Computed values

formula & theory & remark & upper bound on log10(k∞/s⁻¹) at 400 °C \\
\hline
the gas-phase reaction CoI(CO)4 → CoI(CO)3 + CO & a collision-limit estimate on CCSD(T)//PBE0-D3(BJ) & not checked against measurements; a ground state's spin is unsure; a large T1 diagnostic; at the collision or kT/h limit & 13.1 \\